Compound; Symmetry; Case; Theory; Remark; Result
amorphous indium-gallium oxide (1:5 In:Ga); -; "O atom (neighbours Ga at 1.92 Å (which has 5 O), In at 2.05 Å (6 O), In at 2.08 Å (6 O); H at 2.19 Å; 2.19 Å from the defect) at interstitial H (charge -1; as H on metal; nearest metals Ga at 1.5 Å, In at 2.3 Å, Ga at 2.3 Å, Ga at 3.5 Å and Ga at 3.5 Å)"; HSE06 ΔSCF on r²SCAN geometries; "not checked against measurements; a learned potential made the glass; usually not the lowest form at this charge; includes a lasting rearrangement of the glass; without the cell's charged background, about 0.2 eV higher per unit of positive charge"; O 1s chemical shift in binding energy, referenced to the average of all O sites in the defect-free film -0.64 eV
Ir; Fm-3m; cleavage through a sheet of Pb on Ir sites in the (111) plane, 3.91 Pb per nm² or 1 per 4 primitive cells of the plane, neutral cell, cut between atomic planes 2.22 Å apart; r2SCAN meta-GGA; not checked against measurements; relaxed cleavage energy (sum over both faces) 2.97 J/m^2
ZrO2 in the tetragonal P42/nmc phase with 12.5% cerium substitution on the cation sublattice; -; clamped to the polar phase's (001) plane at 0% biaxial strain, in its own lowest orientation, one quasi-random Zr28Ce4O64 cell; HSE06 on r²SCAN+rVV10 geometries; the same calculation in r2SCAN+rVV10 missed its lab check; energy relative to the polar orthorhombic Pca2_1 film 20.3 meV per formula unit
bare wurtzite ZnO(10-10); -; reaction AlMe2(OiPr) → AlMe(OiPr)* + Me* (dissociative adsorption), 1.34 nm² cell; transition-state theory on HSE06-D3(BJ)//r²SCAN+rVV10; r2SCAN+rVV10 missed its lab check on barriers; "log10[k(100 °C)/s⁻¹], starting from the adsorbed state 7.9; log10[k(200 °C)/s⁻¹], starting from the adsorbed state 8.8; log10[k(300 °C)/s⁻¹], starting from the adsorbed state 9.4; log10[k(400 °C)/s⁻¹], starting from the adsorbed state 9.8"
Ir diffusion in bulk Rh; -; -; r2SCAN meta-GGA; this method missed its lab check; sum of migration energy and any defect formation energy 4.07 eV
isolated Co adatom on 2 ML of pseudomorphic Ag on Mo(110); -; -; transition-state theory on RPBE with r²SCAN+rVV10's prefactor; "not checked against measurements; a lower site may have been missed; probably depends on the cell's size; the added element's arrangement is assumed"; "hopping rate per path in the easiest direction at 25 °C 2e+09 s⁻¹; hopping rate per path in the easiest direction at 100 °C 8.8e+09 s⁻¹; hopping rate per path in the easiest direction at 250 °C 4.8e+10 s⁻¹; hopping rate per path in the easiest direction at 400 °C 1.2e+11 s⁻¹"
decomposition of SiH3Cl* to SiH2Cl* + H* on Ru/Si-terminated RuSi(110) in the CsCl structure type, preloaded with 13.4 O/nm²; -; 0.97 nm² cell; harmonic transition-state theory on optB88-vdW//rev-vdW-DF2; "the same calculation in rev-vdW-DF2 missed its lab check on clean surfaces' barriers; the layer has a lower arrangement that the search missed; the surface itself rearranges; counts from the reactant's rearranged layer; may include a further rebuilding of the surface; may be too fast, as any rise to the separated fragments isn't counted"; log10 of the unblocked reaction probability per gas-surface encounter at 300 °C (no blocking by the layer) -15.1
zircon-type hafnium orthosilicate; -; P_Si-Y_Hf, charge -2, atom: Y with 8 O at 2.22 to 2.39 Å, part of the defect; r²SCAN ΔSCF; such values missed their lab check, which had only other elements; "Y 3d binding energy minus that of yttrium substituting for hafnium in charge state -1 -0.04 eV; initial-state contribution to the Y 3d core-level shift relative to substitutional Y on the Hf site in charge state -1 0.00 eV; final-state screening term in ΔEB(Y 3d) relative to Y_Hf(q = -1) -0.04 eV"